Simulation summary

orthorhombic CuLa2O4 was studied in HSE06, where its theoretical least direct gap equals 3.48 eV.

NiMo2O6 in Pbcn was studied in r²SCAN+U, where its theoretical least direct gap equals 1.19 eV.